Calculated properties

PdN2F2 (C2/m, #12) was studied in r2SCAN and r2SCAN+rVV10, where its static dielectric constant κ equals 3.

CoRhF6 (cobalt rhodium fluoride) (P-1, #2) was studied in r2SCAN+U and HSE06, where its static dielectric constant κ equals 6.

Within r2SCAN meta-GGA, SrNb2O6 (P21/c) is found to have a static dielectric constant κ of 32. In the lab, it shows a static permittivity of 20.1 (ceramic, microwave frequency).

Within r2SCAN meta-GGA, Rb2CdO2 (rubidium cadmium oxide) (Pbcn, #60) is found to have a static dielectric constant κ of 10.

Within r2SCAN and r2SCAN+rVV10, SnGeTe2 (R3m, #160) is found to have a static dielectric constant κ of 28.

GaInZnTe3S (P1, #1) was studied in r2SCAN and r2SCAN+rVV10, where its static dielectric constant κ equals 11.

Sr2HfO4 (strontium hafnium oxide) (P42/ncm, #138) was studied in r2SCAN meta-GGA, where its static dielectric constant κ equals 20.

orthorhombic zinc tin nitride (Pna21, #33) was studied in r2SCAN meta-GGA, where its static dielectric constant κ equals 13.

Within r2SCAN+U and HSE06, FeIn2AlO6 (iron indium aluminum oxide) (R3, #146) is found to have a static dielectric constant κ of 15.

Rb3FeS3 (rubidium iron sulfide) (P21/c, #14) was studied in r2SCAN+rVV10 and HSE06, where its static dielectric constant κ equals 9.

YLiSiO4 (P21/c, #14) was studied in r2SCAN meta-GGA, where its static dielectric constant κ equals 9.

Within r2SCAN+rVV10 and HSE06, Rb2MnTe2 (rubidium manganese telluride) (Ibam, #72) is found to have a static dielectric constant κ of 7.

Ca3HfZr2N6 (calcium hafnium zirconium nitride) (C2/m, #12) was studied in r2SCAN meta-GGA, where its static dielectric constant κ equals 72.

Within r2SCAN and r2SCAN+rVV10, Sb2Si3O9 (P63/m, #176) is found to have a static dielectric constant κ of 8.

Ca2ZnO3 (calcium zinc oxide) (Cmc21, #36) was studied in r2SCAN meta-GGA, where its static dielectric constant κ equals 10.

Al(IO3)3 (aluminium iodate) (P63, #173) was studied in r2SCAN meta-GGA, where its static dielectric constant κ equals 8.

Within r2SCAN meta-GGA, PtGeTe (P213, #198) is found to have a static dielectric constant κ of 33.

Within r2SCAN meta-GGA, Al2ScCON (R-3m, #166) is found to have a static dielectric constant κ of 19.

CsLuW2O8 (cesium lutetium tungsten oxide) (P2/c, #13) was studied in r2SCAN meta-GGA, where its static dielectric constant κ equals 16.

Cu2Ag2TeO6 (C2/m, #12) was studied in r2SCAN and HSE06, where its static dielectric constant κ equals 9.

Sr2BiNiO6 (strontium bismuth nickel oxide) (I4/m, #87) was studied in PBEsol+U, where its static dielectric constant κ equals 25.

Within r2SCAN meta-GGA, olivine-type ZnTm2S4 is found to have a static dielectric constant κ of 13.

Within r2SCAN and HSE06, BaAg2ZnF8 (barium silver zinc fluoride) (P-1, #2) is found to have a static dielectric constant κ of 7.

Within r2SCAN meta-GGA, BaSrPtO3 (C2/m) is found to have a static dielectric constant κ of 15.